* Fe2Co2Ni (space group R3m, no. 160): DFT (PBE) net magnetic moment μ 1.8 Bohr magnetons per atom